## Ag_2/TiN(111)-Ti (clean surface, Ti-terminated), best structure from the search, no reaction with the substrate
RPBE results
remark: the same calculation in r2SCAN+rVV10 missed its lab check; the program warned about an electronic state; the slab's magnetism may be an artefact
island binding energy per atom with respect to well-separated adatoms (> 0 if bound): 0.03 eV
adatom detachment energy (one atom, final state an isolated adatom): 0.06 eV
excess energy per atom relative to the bulk metal: -0.51 eV
cohesive energy per atom of the adsorbed cluster, including its bonding to the surface, vs. free atoms (positive = bound): 2.53 eV

## a 3-atom Au cluster on bare β-Mo2N(001), lowest form found, unreacted with the surface
PBEsol results
remark: the same calculation in r2SCAN+rVV10 missed its lab check; the flat form isn't level
island binding energy per atom with respect to well-separated adatoms (> 0 if bound): -0.20 eV
adatom detachment energy (one atom, final state an isolated adatom): 1.20 eV
excess energy per atom relative to the bulk metal: -0.04 eV
cohesive energy per atom of the adsorbed cluster, including its bonding to the surface, vs. free atoms (positive = bound): 3.77 eV

## Ni_4 cluster on the clean m-HfO2(-111) surface, best structure from the search, no reaction with the substrate
rev-vdW-DF2 results
remark: the same calculation in r2SCAN+rVV10 missed its lab check; rests on an intact structure that is metastable against reacting with the surface
island binding energy per atom with respect to well-separated adatoms (> 0 if bound): 1.31 eV
adatom detachment energy (one atom, final state an isolated adatom): 2.01 eV

## a 3-atom Ir cluster on monolayer 1T-PtSe2, lowest form found, unreacted with the surface
rev-vdW-DF2 results
remark: the same calculation in r2SCAN+rVV10 missed its lab check; rests on an intact structure that is metastable against reacting with the surface
island binding energy per atom with respect to well-separated adatoms (> 0 if bound): 1.20 eV
excess energy per atom relative to the bulk metal: 3.19 eV
cohesive energy per atom of the adsorbed cluster, including its bonding to the surface, vs. free atoms (positive = bound): 4.52 eV

## tungsten cluster (n = 4) on a monolayer WSe2 support, best structure from the search, no reaction with the substrate
HSE06+D3(BJ)//r2SCAN+rVV10 results
remark: the same calculation in r2SCAN+rVV10 missed its lab check; rests on an intact structure that is metastable against reacting with the surface; the program warned about an electronic state
island binding energy per atom with respect to well-separated adatoms (> 0 if bound): 2.76 eV
fragmentation energy into adsorbed clusters of 2 and 2 atoms: 5.47 eV

## a 5-atom W cluster on α-cristobalite SiO2(101) with 4.9 F per nm², lowest form found, unreacted with the surface
r2SCAN+rVV10 results
remark: this method missed its lab check; rests on an intact structure that is metastable against reacting with the surface
island binding energy per atom with respect to well-separated adatoms (> 0 if bound): 4.14 eV
excess energy per atom relative to the bulk metal: 3.96 eV
cohesive energy per atom of the adsorbed cluster, including its bonding to the surface, vs. free atoms (positive = bound): 4.40 eV
fragmentation energy into adsorbed clusters of 3 and 2 atoms: 7.49 eV

## 4-atom Pd nucleus on a Co(0001) substrate, best structure from the search, no reaction with the substrate
r2SCAN+rVV10 results
remark: this method missed its lab check
island binding energy per atom with respect to well-separated adatoms (> 0 if bound): 0.28 eV
adatom detachment energy (one atom, final state an isolated adatom): 0.32 eV
cohesive energy per atom of the adsorbed cluster, including its bonding to the surface, vs. free atoms (positive = bound): 4.17 eV
fragmentation energy into adsorbed clusters of 2 and 2 atoms: 0.50 eV

## Cu_3 on clean NiAl(110), best structure from the search, no reaction with the substrate
r2SCAN+rVV10 results
remark: this method missed its lab check
island binding energy per atom with respect to well-separated adatoms (> 0 if bound): 0.11 eV
adatom detachment energy (one atom, final state an isolated adatom): 0.21 eV
excess energy per atom relative to the bulk metal: 0.56 eV
cohesive energy per atom of the adsorbed cluster, including its bonding to the surface, vs. free atoms (positive = bound): 3.57 eV

## W4 cluster adsorbed on the bare theta-TaN(0001) surface with Ta termination, best structure from the search, no reaction with the substrate
PBEsol results
remark: the same calculation in r2SCAN+rVV10 missed its lab check
island binding energy per atom with respect to well-separated adatoms (> 0 if bound): 0.81 eV
adatom detachment energy (one atom, final state an isolated adatom): 1.47 eV
excess energy per atom relative to the bulk metal: 1.16 eV
cohesive energy per atom of the adsorbed cluster, including its bonding to the surface, vs. free atoms (positive = bound): 7.98 eV
fragmentation energy into adsorbed clusters of 2 and 2 atoms: 1.23 eV

## Sb_2 adsorbed on a 2D h-BN monolayer, best structure from the search, no reaction with the substrate
rev-vdW-DF2 results
remark: the same calculation in r2SCAN+rVV10 missed its lab check
island binding energy per atom with respect to well-separated adatoms (> 0 if bound): 1.64 eV
adatom detachment energy (one atom, final state an isolated adatom): 3.28 eV
cohesive energy per atom of the adsorbed cluster, including its bonding to the surface, vs. free atoms (positive = bound): 1.81 eV

## 3-atom Au nanocluster on the clean (10-10) face of wurtzite-type ZnO, best structure from the search, no reaction with the substrate
rev-vdW-DF2 results
remark: the same calculation in r2SCAN+rVV10 missed its lab check; the flat form isn't level
island binding energy per atom with respect to well-separated adatoms (> 0 if bound): 0.73 eV
adatom detachment energy (one atom, final state an isolated adatom): 0.45 eV
excess energy per atom relative to the bulk metal: 1.16 eV
cohesive energy per atom of the adsorbed cluster, including its bonding to the surface, vs. free atoms (positive = bound): 2.21 eV

## a 3-atom W cluster on bare bixbyite In2O3(111), lowest form found, including any reaction with the surface
r2SCAN+rVV10 results
remark: this method missed its lab check; may include a change of the surface itself; it reacts with the surface, and a lower structure may well be missing
island binding energy per atom with respect to well-separated adatoms (> 0 if bound): -0.15 eV
excess energy per atom relative to the bulk metal: 1.62 eV
cohesive energy per atom of the adsorbed cluster, including its bonding to the surface, vs. free atoms (positive = bound): 6.73 eV

## a 3-atom Nb cluster on Cu(111), lowest form found, unreacted with the surface
r2SCAN+rVV10 results
remark: this method missed its lab check
island binding energy per atom with respect to well-separated adatoms (> 0 if bound): 1.52 eV
adatom detachment energy (one atom, final state an isolated adatom): 2.20 eV
excess energy per atom relative to the bulk metal: 1.82 eV
cohesive energy per atom of the adsorbed cluster, including its bonding to the surface, vs. free atoms (positive = bound): 4.94 eV

## Cu_2 cluster on Si(110):H with each top-layer Si atom bonded to one H, best structure from the search, no reaction with the substrate
rev-vdW-DF2 results
remark: the same calculation in r2SCAN+rVV10 missed its lab check; rests on an intact structure that is metastable against reacting with the surface
island binding energy per atom with respect to well-separated adatoms (> 0 if bound): 0.43 eV
adatom detachment energy (one atom, final state an isolated adatom): 0.85 eV
excess energy per atom relative to the bulk metal: 1.83 eV
cohesive energy per atom of the adsorbed cluster, including its bonding to the surface, vs. free atoms (positive = bound): 1.77 eV

## a 6-atom Zn cluster on bare AlN(10-10), lowest form found, unreacted with the surface
PBEsol results
remark: the same calculation in r2SCAN+rVV10 missed its lab check; a larger cell may hold a lower, longer shape
island binding energy per atom with respect to well-separated adatoms (> 0 if bound): 0.23 eV
adatom detachment energy (one atom, final state an isolated adatom): 0.10 eV
excess energy per atom relative to the bulk metal: 0.39 eV
cohesive energy per atom of the adsorbed cluster, including its bonding to the surface, vs. free atoms (positive = bound): 1.19 eV
fragmentation energy into adsorbed clusters of 4 and 2 atoms: 0.92 eV
fragmentation energy into adsorbed clusters of 3 and 3 atoms: 1.03 eV

## a 3-atom W cluster on bare TiC(100), lowest form found, unreacted with the surface
PBEsol results
remark: the same calculation in r2SCAN+rVV10 missed its lab check; rests on an intact structure that is metastable against reacting with the surface
island binding energy per atom with respect to well-separated adatoms (> 0 if bound): 0.71 eV
adatom detachment energy (one atom, final state an isolated adatom): 1.71 eV
excess energy per atom relative to the bulk metal: 2.52 eV
cohesive energy per atom of the adsorbed cluster, including its bonding to the surface, vs. free atoms (positive = bound): 6.62 eV

## Ru_5 on clean GaN(10-10), best structure from the search, no reaction with the substrate
rev-vdW-DF2 results
remark: the same calculation in r2SCAN+rVV10 missed its lab check; a larger cell may hold a lower, longer shape
island binding energy per atom with respect to well-separated adatoms (> 0 if bound): 1.79 eV
adatom detachment energy (one atom, final state an isolated adatom): 2.52 eV
excess energy per atom relative to the bulk metal: 2.06 eV
cohesive energy per atom of the adsorbed cluster, including its bonding to the surface, vs. free atoms (positive = bound): 5.10 eV
fragmentation energy into adsorbed clusters of 3 and 2 atoms: 2.98 eV

## 2-atom Cu cluster on Ge(100)-(2×1):H with one H on each dimer atom, best structure from the search, no reaction with the substrate
r2SCAN+rVV10 results
remark: this method missed its lab check; an atom lies within the surface; includes the cost of raising sunken adatoms to the surface; rests on an intact structure that is metastable against reacting with the surface
island binding energy per atom with respect to well-separated adatoms (> 0 if bound): 0.45 eV
adatom detachment energy (one atom, final state an isolated adatom): 0.90 eV

## Cu3 adsorbed on the fluorinated α-Al2O3(0001) surface with 15.3 bridging F atoms per nm², best structure from the search, no reaction with the substrate
r2SCAN+rVV10 results
remark: this method missed its lab check
island binding energy per atom with respect to well-separated adatoms (> 0 if bound): 1.36 eV
adatom detachment energy (one atom, final state an isolated adatom): 1.72 eV
excess energy per atom relative to the bulk metal: 2.63 eV
cohesive energy per atom of the adsorbed cluster, including its bonding to the surface, vs. free atoms (positive = bound): 1.50 eV

## 2-atom Ag nucleus on a Ru(0001) substrate, best structure from the search, no reaction with the substrate
PBEsol results
remark: the same calculation in r2SCAN+rVV10 missed its lab check
island binding energy per atom with respect to well-separated adatoms (> 0 if bound): 0.06 eV
adatom detachment energy (one atom, final state an isolated adatom): 0.12 eV
excess energy per atom relative to the bulk metal: 0.07 eV
cohesive energy per atom of the adsorbed cluster, including its bonding to the surface, vs. free atoms (positive = bound): 3.02 eV

## cluster of 5 Ti atoms on freestanding single-layer MoS2 with one S vacancy per 16 top-layer S sites, best structure from the search, no reaction with the substrate
rev-vdW-DF2 results
remark: the same calculation in r2SCAN+rVV10 missed its lab check; each separated part has a vacancy of its own; rests on an intact structure that is metastable against reacting with the surface; the flat form isn't level
island binding energy per atom with respect to well-separated adatoms (> 0 if bound): -1.19 eV
adatom detachment energy (one atom, final state an isolated adatom): -1.22 eV
fragmentation energy into adsorbed clusters of 3 and 2 atoms: 0.16 eV

## 3-atom W nucleus on an Ag(111) substrate, best structure from the search, no reaction with the substrate
PBEsol results
remark: the same calculation in r2SCAN+rVV10 missed its lab check; rests on an intact structure that is metastable against reacting with the surface
island binding energy per atom with respect to well-separated adatoms (> 0 if bound): 2.95 eV
adatom detachment energy (one atom, final state an isolated adatom): 4.61 eV
excess energy per atom relative to the bulk metal: 3.45 eV
cohesive energy per atom of the adsorbed cluster, including its bonding to the surface, vs. free atoms (positive = bound): 5.70 eV

## Pt_6/β-Si3N4(0001) (bare surface), best structure from the search, no reaction with the substrate
HSE06+D3(BJ)//r2SCAN+rVV10 results
remark: the same calculation in r2SCAN+rVV10 missed its lab check; the surface is metastable, as it has a lower form; the flat form isn't level
island binding energy per atom with respect to well-separated adatoms (> 0 if bound): 0.03 eV
cohesive energy per atom of the adsorbed cluster, including its bonding to the surface, vs. free atoms (positive = bound): 5.31 eV
fragmentation energy into adsorbed clusters of 4 and 2 atoms: -0.68 eV

## Cu_3 on clean InP(110), best structure from the search, no reaction with the substrate
r2SCAN+rVV10 results
remark: this method missed its lab check; an atom lies within the surface; may include a change of the surface itself; includes the cost of raising sunken adatoms to the surface; rests on an intact structure that is metastable against reacting with the surface; the flat form isn't level
island binding energy per atom with respect to well-separated adatoms (> 0 if bound): 0.41 eV
adatom detachment energy (one atom, final state an isolated adatom): 0.34 eV

## a 5-atom Fe cluster on W(110), lowest form found, unreacted with the surface
r2SCAN+rVV10 results
remark: this method missed its lab check
island binding energy per atom with respect to well-separated adatoms (> 0 if bound): 0.21 eV
adatom detachment energy (one atom, final state an isolated adatom): 0.28 eV
excess energy per atom relative to the bulk metal: 0.16 eV
cohesive energy per atom of the adsorbed cluster, including its bonding to the surface, vs. free atoms (positive = bound): 4.72 eV
fragmentation energy into adsorbed clusters of 3 and 2 atoms: 0.35 eV

## a 2-atom Ti cluster on bare tetragonal W2N(001), of the β-Mo2N type, lowest form found, unreacted with the surface
PBEsol results
remark: the same calculation in r2SCAN+rVV10 missed its lab check; rests on an intact structure that is metastable against reacting with the surface; the surface is metastable, as it has a lower form
island binding energy per atom with respect to well-separated adatoms (> 0 if bound): 0.17 eV
adatom detachment energy (one atom, final state an isolated adatom): 0.34 eV
excess energy per atom relative to the bulk metal: 0.17 eV
cohesive energy per atom of the adsorbed cluster, including its bonding to the surface, vs. free atoms (positive = bound): 5.65 eV

## Pt_2 on clean GaAs(110), putative ground state, reactive adsorption included
rev-vdW-DF2 results
remark: the same calculation in r2SCAN+rVV10 missed its lab check; an atom lies within the surface; it reacts with the surface, and a lower structure may well be missing
island binding energy per atom with respect to well-separated adatoms (> 0 if bound): 0.14 eV
excess energy per atom relative to the bulk metal: 0.77 eV

## Mo_6/TiO2(110) (rutile, clean surface), best structure from the search, no reaction with the substrate
PBEsol results
remark: the same calculation in r2SCAN+rVV10 missed its lab check; depends on the slab's thickness
island binding energy per atom with respect to well-separated adatoms (> 0 if bound): 2.01 eV
adatom detachment energy (one atom, final state an isolated adatom): 1.94 eV
excess energy per atom relative to the bulk metal: 1.94 eV
cohesive energy per atom of the adsorbed cluster, including its bonding to the surface, vs. free atoms (positive = bound): 5.18 eV
fragmentation energy into adsorbed clusters of 4 and 2 atoms: 2.97 eV
fragmentation energy into adsorbed clusters of 3 and 3 atoms: 3.88 eV

## a 2-atom Mo cluster on Pt(111), lowest form found, unreacted with the surface
PBEsol results
remark: the same calculation in r2SCAN+rVV10 missed its lab check
island binding energy per atom with respect to well-separated adatoms (> 0 if bound): 0.23 eV
adatom detachment energy (one atom, final state an isolated adatom): 0.45 eV
excess energy per atom relative to the bulk metal: 1.45 eV
cohesive energy per atom of the adsorbed cluster, including its bonding to the surface, vs. free atoms (positive = bound): 5.67 eV

## silver cluster (n = 3) on a monolayer WS2 support, best structure from the search, no reaction with the substrate
PBEsol results
remark: the same calculation in r2SCAN+rVV10 missed its lab check
island binding energy per atom with respect to well-separated adatoms (> 0 if bound): 0.80 eV
adatom detachment energy (one atom, final state an isolated adatom): 1.15 eV
excess energy per atom relative to the bulk metal: 1.62 eV
cohesive energy per atom of the adsorbed cluster, including its bonding to the surface, vs. free atoms (positive = bound): 1.47 eV

## Pt_2 on clean MgO(100), best structure from the search, no reaction with the substrate
r2SCAN+rVV10 results
remark: this method missed its lab check
island binding energy per atom with respect to well-separated adatoms (> 0 if bound): 0.42 eV
adatom detachment energy (one atom, final state an isolated adatom): 0.85 eV
excess energy per atom relative to the bulk metal: 2.97 eV
cohesive energy per atom of the adsorbed cluster, including its bonding to the surface, vs. free atoms (positive = bound): 3.14 eV

## 3-atom rhodium cluster on oxygen-covered Mo(110) (1/2 monolayer, three-fold hollows, 2×1), putative ground state, reactive adsorption included
r2SCAN+rVV10 results
remark: this method missed its lab check; it reacts with the surface, and a lower structure may well be missing
island binding energy per atom with respect to well-separated adatoms (> 0 if bound): 0.63 eV
excess energy per atom relative to the bulk metal: 0.39 eV
cohesive energy per atom of the adsorbed cluster, including its bonding to the surface, vs. free atoms (positive = bound): 5.39 eV